1. In6Se3S4 [R3, No. 146]: r2SCAN ρ_calc 5.67 g cm⁻³, ΔE vs. competing phases 108 meV/atom, E_coh per atom 3.21 eV/atom, DOS(E_F) 0.31 per eV per atom
2. Y2NH2 [P-3m1, No. 164]: r²SCAN+D4 ρ_calc 5.12 g cm⁻³, ΔE vs. competing phases 14 meV/atom, DOS(E_F) 0.31 per eV per atom
3. NaLaAl4Si4 [P-3m1]: PBEsol ρ_calc 2.98 g cm⁻³, ΔE vs. competing phases 41 meV/atom, DOS(E_F) 0.21 per eV per atom
4. Zn3Ag6Cu2Si2 [Pmma, No. 51]: r2SCAN ρ_calc 8.47 g cm⁻³, E_coh per atom 2.96 eV/atom, DOS(E_F) 0.238 per eV per atom
5. VWTc2 [Fm-3m]: r2SCAN ρ_calc 12.40 g cm⁻³, ΔE vs. competing phases 0 meV/atom, E_coh per atom 6.52 eV/atom, DOS(E_F) 0.83 per eV per atom
6. GaZn2Pt3 [Pmmm, No. 47]: optB86b-vdW ρ_calc 14.98 g cm⁻³, DOS(E_F) 0.241 per eV per atom
7. VTaTiO6 [P42nm, No. 102]: r²SCAN+U ρ_calc 6.38 g cm⁻³, ΔE vs. competing phases 4 meV/atom
8. IrRhAs [F-43m, No. 216]: r2SCAN ρ_calc 13.21 g cm⁻³, ΔE vs. competing phases 114 meV/atom, E_coh per atom 5.43 eV/atom, DOS(E_F) 0.30 per eV per atom
9. Ti2MnZnO6 [R3, No. 146]: r²SCAN+U ρ_calc 4.92 g cm⁻³, ΔE vs. competing phases 41 meV/atom
10. La2Si2As2P3H [P21, No. 4]: r2SCAN ρ_calc 4.49 g cm⁻³, ΔE vs. competing phases 29 meV/atom, E_coh per atom 4.36 eV/atom
11. BiSnIn [R3m, No. 160]: r²SCAN+rVV10 ρ_calc 8.53 g cm⁻³, ΔE vs. competing phases 76 meV/atom, E_coh per atom 2.84 eV/atom, DOS(E_F) 0.48 per eV per atom
12. CoZn7Te8 [Pmm2, No. 25]: r²SCAN+rVV10 ρ_calc 5.73 g cm⁻³, ΔE vs. competing phases 26 meV/atom, E_coh per atom 2.76 eV/atom
13. CuLiS2 [Pnnm, No. 58]: r2SCAN ρ_calc 3.38 g cm⁻³, ΔE vs. competing phases 65 meV/atom, E_coh per atom 3.49 eV/atom
14. NiBi2O6 [Pbcn, No. 60]: r²SCAN+U ρ_calc 8.61 g cm⁻³, ΔE vs. competing phases 56 meV/atom, DOS(E_F) 0.13 per eV per atom
15. Rh2Cs3Cl9 [P63/mmc, No. 194]: r²SCAN+rVV10 ρ_calc 3.93 g cm⁻³, ΔE vs. competing phases -42 meV/atom, E_coh per atom 3.46 eV/atom
16. BeSiF6 [R-3, No. 148]: r2SCAN ρ_calc 3.43 g cm⁻³, ΔE vs. competing phases 101 meV/atom, E_coh per atom 5.04 eV/atom
17. GaCo4Fe3 [Im-3m, No. 229]: r2SCAN ρ_calc 8.59 g cm⁻³, ΔE vs. competing phases 20 meV/atom, E_coh per atom 4.68 eV/atom, DOS(E_F) 0.18 per eV per atom
18. LiBO2 [Pna21, No. 33]: r2SCAN ρ_calc 2.88 g cm⁻³, ΔE vs. competing phases -27 meV/atom, E_coh per atom 5.93 eV/atom [experiment: LiBO2 (P21/c): density = 2.223 g/cm³ (298 K)]
19. Li2Ge2S5 [Pmm2]: r²SCAN+D4 ρ_calc 2.91 g cm⁻³, ΔE vs. competing phases 11 meV/atom
20. Ca2AlSbO6 [P21/c]: r2SCAN ρ_calc 4.90 g cm⁻³, ΔE vs. competing phases -11 meV/atom, E_coh per atom 5.52 eV/atom
21. Co2FeMn [Fm-3m, No. 225]: r2SCAN ρ_calc 8.27 g cm⁻³, ΔE vs. competing phases 19 meV/atom, E_coh per atom 4.52 eV/atom, DOS(E_F) 0.38 per eV per atom
22. Pt2PmB2C [I4/mmm, No. 139]: r2SCAN ρ_calc 11.99 g cm⁻³, ΔE vs. competing phases 22 meV/atom, DOS(E_F) 0.35 per eV per atom
23. trirutile WCr2O6: r²SCAN+U ρ_calc 6.81 g cm⁻³, ΔE vs. competing phases -19 meV/atom [experiment: density = 6680 kg/m³, or 6.68 g/cm³]
24. AlAuHgMgO4 [P2/m, No. 10]: r²SCAN+rVV10 ρ_calc 9.02 g cm⁻³, ΔE vs. competing phases -4 meV/atom, E_coh per atom 4.64 eV/atom
25. Bi3Ba4TeO12 [R-3, No. 148]: r²SCAN+rVV10 ρ_calc 7.58 g cm⁻³, ΔE vs. competing phases 16 meV/atom, E_coh per atom 4.80 eV/atom, DOS(E_F) 0.12 per eV per atom
26. NbLaSr2N4 [P-421c, No. 114]: r2SCAN ρ_calc 5.56 g cm⁻³, ΔE vs. competing phases 250 meV/atom, E_coh per atom 5.24 eV/atom
27. Ni3Fe3B2 [P21, No. 4]: r2SCAN ρ_calc 7.88 g cm⁻³, ΔE vs. competing phases 66 meV/atom, E_coh per atom 5.21 eV/atom, DOS(E_F) 0.56 per eV per atom
28. MoDy6O12 [P21/c, No. 14]: r2SCAN ρ_calc 8.14 g cm⁻³, ΔE vs. competing phases 36 meV/atom
29. IrSi [P213, No. 198]: r2SCAN ρ_calc 13.81 g cm⁻³, ΔE vs. competing phases 131 meV/atom, E_coh per atom 6.50 eV/atom, DOS(E_F) 0.07 per eV per atom [experiment: IrSi (Pnma): density = 13.1 g/cm³]
30. V2Al3LiS8 [Imm2, No. 44]: r2SCAN ρ_calc 2.94 g cm⁻³, ΔE vs. competing phases 35 meV/atom, E_coh per atom 4.50 eV/atom
31. InHf2C MAX phase: r2SCAN ρ_calc 11.42 g cm⁻³, ΔE vs. competing phases -36 meV/atom, E_coh per atom 6.50 eV/atom, DOS(E_F) 0.23 per eV per atom [experiment: density = 11.57 g/cm³ (theoretical density from lattice parameters)]
32. Tc2SrGe2 [Imma, No. 74]: r2SCAN ρ_calc 7.18 g cm⁻³, ΔE vs. competing phases 9 meV/atom, E_coh per atom 4.79 eV/atom, DOS(E_F) 0.44 per eV per atom